Calculated properties

We ran rev-vdW-DF2 on N2H4* on the N-terminated ε-TaN(10-11) surface and found that its ΔE_ZPE,ads is 0.09 eV, its q_Bader(ads) is 0.04 e, its ΔΦ upon adsorption (1 adsorbate per 1.12 nm²) is -1.08 eV and its highest harmonic wavenumber of the adsorbate is 3339 cm⁻¹. When Rh(CH2CHCHCH2)Cp adsorbed on Rh(211) is calculated with rev-vdW-DF2, the ΔE_ZPE,ads is -0.15 eV, the q_Bader(ads) is -0.22 e, the ΔΦ upon adsorption (1 adsorbate per 1.78 nm²) is -0.63 eV and the highest harmonic wavenumber of the adsorbate is 3126 cm⁻¹. When AlH2Br adsorbed on Al/Sc-terminated Al3Sc(111) is calculated with rev-vdW-DF2 (remark: some starts fell apart, so it may be short-lived), the ΔE_ZPE,ads is 0.02 eV, the ΔΦ upon adsorption (1 adsorbate per 1.16 nm²) is 0.22 eV and the highest harmonic wavenumber of the adsorbate is 1866 cm⁻¹. We ran rev-vdW-DF2 on a SiCl3OCH(CH3)2 surface species on C54-TiSi2(131) with Si and Ti in the outermost layer (axis lengths a < b < c) and found that its ΔE_ZPE,ads is 0 eV, its q_Bader(ads) is -0.12 e, its ΔΦ upon adsorption (1 adsorbate per 1.11 nm²) is -0.82 eV and its highest harmonic wavenumber of the adsorbate is 3040 cm⁻¹. We ran rev-vdW-DF2 on Al(CH3)I2 on Al-terminated θ-CuAl2(001) and found that its ΔE_ZPE,ads is 0.01 eV, its ΔΦ upon adsorption (1 adsorbate per 1.46 nm²) is 0.25 eV and its highest harmonic wavenumber of the adsorbate is 3016 cm⁻¹. We ran rev-vdW-DF2 on SiCl3N(C(CH3)(NCH3))(CH3) adsorbed on Si-terminated MnP-type RhSi(011) (axes b < a < c) (remark: a lower, chelated state may have been missed) and found that its ΔE_ZPE,ads is 0.05 eV, its q_Bader(ads) is -0.11 e, its ΔΦ upon adsorption (1 adsorbate per 1.58 nm²) is -1.07 eV and its highest harmonic wavenumber of the adsorbate is 3074 cm⁻¹. When single-atom Br adsorbate on the Si termination of tetragonal MoSi2(112) is calculated with rev-vdW-DF2, the ΔE_ZPE,ads is 0.02 eV, the q_Bader(ads) is -0.64 e, the ΔΦ upon adsorption (1 adsorbate per 1.24 nm²) is 0.28 eV and the highest harmonic wavenumber of the adsorbate is 187 cm⁻¹. We ran rev-vdW-DF2 on Al(CH3)2Cp adsorbed on Al-terminated γ-TiAl(110) (remark: some starts fell apart, so it may be short-lived) and found that its ΔE_ZPE,ads is 0.01 eV, its q_Bader(ads) is -1.01 e, its ΔΦ upon adsorption (1 adsorbate per 1.37 nm²) is -0.39 eV and its highest harmonic wavenumber of the adsorbate is 3135 cm⁻¹. We ran rev-vdW-DF2 on AlH(CH3)I/Al3Ta(110) (Al-terminated) and found that its ΔE_ZPE,ads is 0.03 eV, its q_Bader(ads) is -0.78 e, its ΔΦ upon adsorption (1 adsorbate per 1.4 nm²) is 0.25 eV and its highest harmonic wavenumber of the adsorbate is 3004 cm⁻¹. When AlBr adsorbed on the Mo(321) surface is calculated with rev-vdW-DF2 (remark: some starts fell apart, so it may be short-lived), the ΔE_ZPE,ads is 0.04 eV, the q_Bader(ads) is 0.10 e, the ΔΦ upon adsorption (1 adsorbate per 1.11 nm²) is -0.10 eV and the highest harmonic wavenumber of the adsorbate is 310 cm⁻¹. When Rh(acac)3 adsorbed on Al/Rh-terminated RhAl(110) (acac: acetylacetonate) is calculated with rev-vdW-DF2, the ΔE_ZPE,ads is -0.04 eV, the q_Bader(ads) is -0.72 e, the ΔΦ upon adsorption (1 adsorbate per 1.77 nm²) is -1.04 eV and the highest harmonic wavenumber of the adsorbate is 3113 cm⁻¹. When cyclo[CH2CH2CH2CH2CH2CH2CHCH] adsorbed on Si-terminated IrSi(011) (axes b < a < c) is calculated with rev-vdW-DF2, the ΔE_ZPE,ads is 0.01 eV, the q_Bader(ads) is -0.67 e, the ΔΦ upon adsorption (1 adsorbate per 1.57 nm²) is -0.36 eV and the highest harmonic wavenumber of the adsorbate is 2971 cm⁻¹. We ran rev-vdW-DF2 on C6H6 adsorbed on the Ru(10-15) surface and found that its ΔE_ZPE,ads is -0.05 eV, its q_Bader(ads) is -0.32 e, its ΔΦ upon adsorption (1 adsorbate per 1.35 nm²) is -0.50 eV and its highest harmonic wavenumber of the adsorbate is 3093 cm⁻¹. We ran rev-vdW-DF2 on SiHI3 adsorbed on the Cu(111) surface (remark: some starts fell apart, so it may be short-lived) and found that its ΔE_ZPE,ads is -0.03 eV, its q_Bader(ads) is 0.00 e, its ΔΦ upon adsorption (1 adsorbate per 0.9 nm²) is -1.02 eV and its highest harmonic wavenumber of the adsorbate is 2073 cm⁻¹. When HI/Mo3Si(110) (Si-terminated) is calculated with rev-vdW-DF2 (remark: some starts fell apart, so it may be short-lived), the ΔE_ZPE,ads is 0.04 eV, the q_Bader(ads) is 0.03 e, the ΔΦ upon adsorption (1 adsorbate per 1.35 nm²) is -0.31 eV and the highest harmonic wavenumber of the adsorbate is 1975 cm⁻¹. We ran rev-vdW-DF2 on CH3C(CH2)NH2 adsorbed on Ni-terminated δ-Ni2Si(100) (axes b < a < c) and found that its ΔE_ZPE,ads is 0.07 eV, its q_Bader(ads) is 0.01 e, its ΔΦ upon adsorption (1 adsorbate per 1.05 nm²) is -1.11 eV and its highest harmonic wavenumber of the adsorbate is 3416 cm⁻¹. We ran rev-vdW-DF2 on AlH3(N(CH3)3) adsorption on Al/Co-terminated CoAl(110) and found that its ΔE_ZPE,ads is 0.03 eV, its q_Bader(ads) is 0.44 e, its ΔΦ upon adsorption (1 adsorbate per 0.91 nm²) is -1.69 eV and its highest harmonic wavenumber of the adsorbate is 3044 cm⁻¹. We ran rev-vdW-DF2 on SiH3F adsorbate on PtSi(011) with Si termination, indexed with axes b < a < c and found that its ΔE_ZPE,ads is 0.02 eV, its q_Bader(ads) is -0.04 e, its ΔΦ upon adsorption (1 adsorbate per 1.58 nm²) is 0.25 eV and its highest harmonic wavenumber of the adsorbate is 2170 cm⁻¹. We ran rev-vdW-DF2 on Al(N(CH3)2)Cl2 on the Al-terminated RuAl(100) surface and found that its ΔE_ZPE,ads is 0.04 eV, its q_Bader(ads) is -0.46 e, its ΔΦ upon adsorption (1 adsorbate per 1.07 nm²) is 0.36 eV and its highest harmonic wavenumber of the adsorbate is 3019 cm⁻¹. When IrO3 adsorbed on the Ir(111) surface is calculated with rev-vdW-DF2, the ΔE_ZPE,ads is 0.04 eV, the q_Bader(ads) is -0.67 e, the ΔΦ upon adsorption (1 adsorbate per 1.03 nm²) is 0.20 eV and the highest harmonic wavenumber of the adsorbate is 911 cm⁻¹. We ran rev-vdW-DF2 on Ni(acac)2 adsorbed on Si-terminated NiSi2(111) (acac: acetylacetonate) and found that its ΔE_ZPE,ads is -0.06 eV, its q_Bader(ads) is -0.82 e, its ΔΦ upon adsorption (1 adsorbate per 1.54 nm²) is -1.18 eV and its highest harmonic wavenumber of the adsorbate is 3103 cm⁻¹. When SiF2I2/NiSi(111) with mixed Ni/Si termination is calculated with rev-vdW-DF2, the ΔE_ZPE,ads is 0.02 eV, the q_Bader(ads) is 0.04 e, the ΔΦ upon adsorption (1 adsorbate per 1.16 nm²) is -0.15 eV and the highest harmonic wavenumber of the adsorbate is 920 cm⁻¹. When CH3F adsorbed on the W(110) surface is calculated with rev-vdW-DF2, the ΔE_ZPE,ads is 0.03 eV, the q_Bader(ads) is -0.05 e, the ΔΦ upon adsorption (1 adsorbate per 1.14 nm²) is -0.67 eV and the highest harmonic wavenumber of the adsorbate is 3073 cm⁻¹. When SiH3OH adsorbed on Si-terminated t-WSi2(112) is calculated with rev-vdW-DF2, the ΔE_ZPE,ads is 0.04 eV, the q_Bader(ads) is -0.08 e, the ΔΦ upon adsorption (1 adsorbate per 1.24 nm²) is -0.80 eV and the highest harmonic wavenumber of the adsorbate is 3522 cm⁻¹.